DFT results

SnGe2SiO8 (space group Pmmm), +0.75% biaxial strain in the (001) plane
functional: rigid-ion Morse (force field)
volume per atom: 9.9 Å³ per atom

GeSiO4 (space group P21), +1.5% shear strain between [001] and [010]
functional: HSE06@PBE
theoretical energy band gap: 5.91 eV